compound & space group & system & theory & remark & surface energy [J/m2] \\
\hline
vacancy-ordered double perovskite Cs2PtBr6 & Fm-3m & (110) surface, 11.3 Å film & r²SCAN+D3(BJ)-ATM & - & 0.19 \\
Al2GaLi3O6 & C2/m, no. 12 & (100)-oriented surface, 13.0 Å thick film & GGA-PBEsol & - & 2.12 \\
NaLi5P2 & P3m1 & (11-20) surface, 10.8 Å film & MACE-MPA-0 (machine-learned potential) & - & 0.59 \\
Ag2CuIn & P3m1, no. 156 & (11-20)-oriented surface, 7.4 Å thick film & GGA-PBE & doubtful: it includes the strain energy of another functional's geometry & 0.47 \\
CaC2-I & I4/mmm & (110) surface, 8.1 Å film & r²SCAN & - & 0.46 \\
calcium molybdate & I4_1/a, no. 88 & (001)-oriented surface, 13.8 Å thick film & r²SCAN & - & 0.56 \\
ε-FeSi-type nickel monosilicide & - & (001)-oriented surface, 9.0 Å thick film & GGA-PBE & - & 0.82 \\
Mo2Ta & Fmmm, no. 69 & (100)-oriented surface, 6.3 Å thick film & r²SCAN & - & 3.55 \\
MoN2Ti & P-3m1, no. 164 & (10-10)-oriented surface, 7.4 Å thick film & GGA-PBEsol & - & 2.31 \\
W2Ta & P-3m1 & (10-10) surface, 11.8 Å film & GGA-PBEsol & doubtful: it includes the strain energy of another functional's geometry & 3.67 \\
tantalum pentoxide & Pmmn, no. 59 & (010)-oriented surface, 6.6 Å thick film & PET-OMAD-S (machine-learned potential) & doubtful & 0.78 \\
ThAl2 & P6/mmm & (11-20) surface, 11.0 Å film & GGA-PBEsol & - & 1.58 \\